Computed values

Ba2InGaS5 [Cmc21]; r2SCAN + SOC; thermoelectric power of the undoped crystal at 900 K with density-of-states scattering: -1061 μV/K